First-principles data

Formula  Symmetry  System  Theory  Remark  Result
CrNbS₄  P6̄m2, #187  +1% biaxial strain in (0001), no Poisson relaxation  rev-vdW-DF2  doubtful  DOS within ~0.2 eV of E_F 0.513 states/eV per atom; E(ε) − E(0) 2.740 meV atom⁻¹; mean in-plane stress (negative in compression) 2.347 GPa
Bi5SbSe2Te7  P3m1  +0.5% biaxial strain in the (0001) plane  r2SCAN+D3(BJ)  -  unit-cell edge length a 4.339 Å; lattice constant c 30.64 Å; density 7.371 g/cm³; mean nearest-neighbour distance 3.048 Å; minimum first-shell coordination distance d_min of Se 2.897 Å; largest Se–ligand distance in the first coordination shell 3.111 Å